Q: What does r²SCAN give for YAgMo2O8 (space group I-4m2)?
A: The electrons per atom (filled shells, O 2p) is 4.8 and the band centre from the valence band top (filled shells, O 2p) is -3.72 eV.

Q: What does r2SCAN+U give for NaFe3V3O12 (space group P1)?
A: The electrons per atom (filled shells, Fe 3d) is 5.8, the band centre from the valence band top (filled shells, Fe 3d) is -6.18 eV, the electrons per atom (filled shells, V 3d) is 2.9, the band centre from the valence band top (filled shells, V 3d) is -5.09 eV, the electrons per atom (filled shells, O 2p) is 4.9 and the band centre from the valence band top (filled shells, O 2p) is -4.30 eV.

Q: What does r²SCAN give for PrNi2Sb2 (space group I4/mmm)?
A: The electrons per atom (filled shells, Pr 5d) is 2.4, the band centre from the Fermi level (filled shells, Pr 5d) is -2.58 eV, the electrons per atom (filled shells, Ni 3d) is 9.0, the band centre from the Fermi level (filled shells, Ni 3d) is -1.95 eV, the electrons per atom (filled shells, Sb 5s) is 1.6 and the band centre from the Fermi level (filled shells, Sb 5s) is -10.51 eV.

Task: estimate the r²SCAN result for Y9Ga5S21 (space group R3).
Answer: electrons per atom (filled shells, Y 4d) 1.7, electrons per atom (filled shells, Ga 4s) 0.9, band centre from the valence band top (filled shells, Ga 4s) -7.55 eV, electrons per atom (filled shells, Ga 4p) 1.7, electrons per atom (filled shells, S 3p) 4.7 and band centre from the valence band top (filled shells, S 3p) -2.09 eV

Q: What does r2SCAN+U give for RbNiFeF6 (space group P312)?
A: The electrons per atom (filled shells, Rb 4p) is 6.0, the band centre from the valence band top (filled shells, Rb 4p) is -7.35 eV, the electrons per atom (filled shells, Ni 3d) is 8.1, the band centre from the valence band top (filled shells, Ni 3d) is -1.39 eV, the electrons per atom (filled shells, Fe 3d) is 5.5 and the band centre from the valence band top (filled shells, Fe 3d) is -5.46 eV.

Task: estimate the r²SCAN result for dibismuth tetroxide (BiO2) (space group Pnna).
Answer: electrons per atom (filled shells, Bi 6s) 1.4, band centre from the valence band top (filled shells, Bi 6s) -8.25 eV, electrons per atom (filled shells, Bi 6p) 1.2, band centre from the valence band top (filled shells, Bi 6p) -3.52 eV, electrons per atom (filled shells, O 2p) 5.0 and band centre from the valence band top (filled shells, O 2p) -2.05 eV

Task: estimate the r2SCAN+rVV10 result for Ca2PbHgCl8 (space group P2/m).
Answer: electrons per atom (filled shells, Pb 6s) 2.0, band centre from the valence band top (filled shells, Pb 6s) -5.73 eV, electrons per atom (filled shells, Pb 6p) 1.2, electrons per atom (filled shells, Hg 5d) 10, band centre from the valence band top (filled shells, Hg 5d) -5.34 eV and electrons per atom (filled shells, Cl 3p) 5.7

Task: estimate the r²SCAN result for ψ-Au3In2.
Answer: electrons per atom (filled shells, Au 5d) 9.6, band centre from the Fermi level (filled shells, Au 5d) -4.84 eV, electrons per atom (filled shells, In 5s) 1.3, band centre from the Fermi level (filled shells, In 5s) -5.83 eV, electrons per atom (filled shells, In 5p) 2.2 and band centre from the Fermi level (filled shells, In 5p) -3.78 eV

Task: estimate the r2SCAN+rVV10 result for K3Na2TlCl6 (space group C2/m).
Answer: electrons per atom (filled shells, K 3p) 6.0, band centre from the valence band top (filled shells, K 3p) -12.03 eV, electrons per atom (filled shells, Tl 6s) 1.9, band centre from the valence band top (filled shells, Tl 6s) -2.93 eV, electrons per atom (filled shells, Tl 6p) 0.8 and electrons per atom (filled shells, Cl 3p) 5.7

Task: estimate the r²SCAN result for Ti3VN4 (space group Cmmm).
Answer: electrons per atom (filled shells, Ti 3d) 2.4, band centre from the Fermi level (filled shells, Ti 3d) -4.27 eV, electrons per atom (filled shells, V 3d) 3.5, band centre from the Fermi level (filled shells, V 3d) -2.86 eV, electrons per atom (filled shells, N 2p) 4.2 and band centre from the Fermi level (filled shells, N 2p) -5.50 eV

Task: estimate the r²SCAN result for Sc2Pd4InSn (space group R-3m).
Answer: electrons per atom (filled shells, In 5p) 2.5, band centre from the Fermi level (filled shells, In 5p) -3.01 eV, electrons per atom (filled shells, Sn 5s) 1.4, band centre from the Fermi level (filled shells, Sn 5s) -8.20 eV, electrons per atom (filled shells, Sn 5p) 3.1 and band centre from the Fermi level (filled shells, Sn 5p) -3.42 eV

Task: estimate the r²SCAN result for BaPdPtGa5 (space group Imm2).
Answer: electrons per atom (filled shells, Ga 4s) 1.2, band centre from the Fermi level (filled shells, Ga 4s) -6.30 eV, electrons per atom (filled shells, Ga 4p) 2.1 and band centre from the Fermi level (filled shells, Ga 4p) -3.45 eV

Q: What does r²SCAN give for PrMg2Cu9 (space group P6_3/mmc)?
A: The electrons per atom (filled shells, Pr 5d) is 2.7, the band centre from the Fermi level (filled shells, Pr 5d) is -2.80 eV, the electrons per atom (filled shells, Cu 3d) is 9.8 and the band centre from the Fermi level (filled shells, Cu 3d) is -3.16 eV.

Task: estimate the r²SCAN result for Sc3Ni11Si4 (space group P63/mmc).
Answer: electrons per atom (filled shells, Sc 3d) 2.0, band centre from the Fermi level (filled shells, Sc 3d) -2.48 eV, electrons per atom (filled shells, Ni 3d) 8.9, band centre from the Fermi level (filled shells, Ni 3d) -2.14 eV, electrons per atom (filled shells, Si 3p) 3.2 and band centre from the Fermi level (filled shells, Si 3p) -4.20 eV

Task: estimate the r²SCAN result for Zr2MnFe (space group Fm-3m).
Answer: electrons per atom (filled shells, Zr 4d) 3.2, band centre from the Fermi level (filled shells, Zr 4d) -1.99 eV, electrons per atom (filled shells, Mn 3d) 5.6, band centre from the Fermi level (filled shells, Mn 3d) -2.94 eV, electrons per atom (filled shells, Fe 3d) 6.8 and band centre from the Fermi level (filled shells, Fe 3d) -2.07 eV

Task: estimate the r²SCAN result for Ba3ScTe2O9 (space group P-3m1).
Answer: electrons per atom (filled shells, Ba 5p) 5.9, band centre from the Fermi level (filled shells, Ba 5p) -13.30 eV, electrons per atom (filled shells, Sc 3d) 1.2, band centre from the Fermi level (filled shells, Sc 3d) -4.92 eV, electrons per atom (filled shells, Te 5s) 1.4 and band centre from the Fermi level (filled shells, Te 5s) -9.59 eV

Task: estimate the r2SCAN+U result for BiZnFeO5 (space group P2_1/c).
Answer: electrons per atom (filled shells, Fe 3d) 5.6, band centre from the valence band top (filled shells, Fe 3d) -5.64 eV, electrons per atom (filled shells, O 2p) 5.1 and band centre from the valence band top (filled shells, O 2p) -2.72 eV

Task: estimate the r²SCAN result for LaGaSn (space group P3m1).
Answer: electrons per atom (filled shells, Ga 4p) 2.1, band centre from the Fermi level (filled shells, Ga 4p) -3.08 eV, electrons per atom (filled shells, Sn 5s) 1.2, band centre from the Fermi level (filled shells, Sn 5s) -7.95 eV, electrons per atom (filled shells, Sn 5p) 2.7 and band centre from the Fermi level (filled shells, Sn 5p) -2.87 eV

Q: What does r²SCAN give for CaLa2BiO6 (space group R3)?
A: The electrons per atom (filled shells, Bi 6p) is 1.2, the band centre from the valence band top (filled shells, Bi 6p) is -4.42 eV, the electrons per atom (filled shells, O 2p) is 4.9 and the band centre from the valence band top (filled shells, O 2p) is -2.60 eV.

Q: What does r²SCAN give for Y3Ir2Cu2Si4 (space group Immm)?
A: The electrons per atom (filled shells, Si 3p) is 3.1 and the band centre from the Fermi level (filled shells, Si 3p) is -3.53 eV.

Q: What does r²SCAN give for KLuCr2O8 (space group P-3m1)?
A: The electrons per atom (filled shells, K 3p) is 6.0, the band centre from the valence band top (filled shells, K 3p) is -10.86 eV, the electrons per atom (filled shells, Lu 5d) is 1.1, the band centre from the valence band top (filled shells, Lu 5d) is -2.78 eV, the electrons per atom (filled shells, Lu 4f) is 14 and the band centre from the valence band top (filled shells, Lu 4f) is -1.49 eV.

Task: estimate the r²SCAN result for Nd2ThS5 (space group Pnma).
Answer: electrons per atom (filled shells, Nd 5d) 1.7, electrons per atom (filled shells, Th 6d) 2.3, electrons per atom (filled shells, Th 5f) 0.7, band centre from the valence band top (filled shells, Th 5f) -1.48 eV, electrons per atom (filled shells, S 3p) 4.6 and band centre from the valence band top (filled shells, S 3p) -2.01 eV

Q: What does r2SCAN+rVV10 give for K2BaSrCl6 (space group P21/c)?
A: The electrons per atom (filled shells, K 3p) is 6.0, the band centre from the valence band top (filled shells, K 3p) is -11.00 eV, the electrons per atom (filled shells, Ba 5p) is 6.0, the band centre from the valence band top (filled shells, Ba 5p) is -10.04 eV, the electrons per atom (filled shells, Cl 3p) is 5.8 and the band centre from the valence band top (filled shells, Cl 3p) is -0.67 eV.

Q: What does r²SCAN give for TiNiPdZn (space group I-4m2)?
A: The electrons per atom (filled shells, Ti 3d) is 3.0, the band centre from the Fermi level (filled shells, Ti 3d) is -2.54 eV, the electrons per atom (filled shells, Ni 3d) is 8.9, the band centre from the Fermi level (filled shells, Ni 3d) is -2.34 eV, the electrons per atom (filled shells, Pd 4d) is 9.3 and the band centre from the Fermi level (filled shells, Pd 4d) is -4.41 eV.

Q: What does r²SCAN give for ScZrCu10 (space group Pmmm)?
A: The electrons per atom (filled shells, Sc 3d) is 1.8, the band centre from the Fermi level (filled shells, Sc 3d) is -2.37 eV, the electrons per atom (filled shells, Zr 4d) is 3.2, the band centre from the Fermi level (filled shells, Zr 4d) is -2.41 eV, the electrons per atom (filled shells, Cu 3d) is 9.7 and the band centre from the Fermi level (filled shells, Cu 3d) is -3.29 eV.

Q: What does r²SCAN give for Y2PtSn4 (space group Amm2)?
A: The electrons per atom (filled shells, Y 4d) is 2.1, the band centre from the Fermi level (filled shells, Y 4d) is -2.32 eV, the electrons per atom (filled shells, Pt 5d) is 9.1, the band centre from the Fermi level (filled shells, Pt 5d) is -3.78 eV, the electrons per atom (filled shells, Sn 5s) is 1.4 and the band centre from the Fermi level (filled shells, Sn 5s) is -7.69 eV.

Task: estimate the r²SCAN result for Y4CNS2 (space group P-3m1).
Answer: electrons per atom (filled shells, S 3p) 4.7 and band centre from the Fermi level (filled shells, S 3p) -4.48 eV

Task: estimate the r2SCAN+rVV10 result for AcH2I (space group P-3m1).
Answer: electrons per atom (filled shells, Ac 6d) 1.9, electrons per atom (filled shells, Ac 5f) 0.4, band centre from the valence band top (filled shells, Ac 5f) -1.41 eV, electrons per atom (filled shells, H 1s) 1.1, band centre from the valence band top (filled shells, H 1s) -1.78 eV and electrons per atom (filled shells, I 5p) 5.1

Q: What does r²SCAN give for Zr2AuIn (space group P4/mmm)?
A: The electrons per atom (filled shells, In 5p) is 2.3 and the band centre from the Fermi level (filled shells, In 5p) is -2.79 eV.

Task: estimate the r²SCAN result for Sc3GaC (space group Pm-3m).
Answer: electrons per atom (filled shells, C 2p) 3.5 and band centre from the Fermi level (filled shells, C 2p) -2.45 eV

Q: What does r2SCAN+U give for Na2NiV2O4F6·2H2O (space group P2_1/c)?
A: The electrons per atom (filled shells, Ni 3d) is 8.1, the band centre from the valence band top (filled shells, Ni 3d) is -2.19 eV, the electrons per atom (filled shells, V 3d) is 2.8, the band centre from the valence band top (filled shells, V 3d) is -3.61 eV, the electrons per atom (filled shells, O 2p) is 4.8 and the band centre from the valence band top (filled shells, O 2p) is -2.93 eV.

Q: What does r²SCAN give for BaNb(PO4)2 (space group C2/m)?
A: The electrons per atom (filled shells, O 2p) is 5.0 and the band centre from the valence band top (filled shells, O 2p) is -5.68 eV.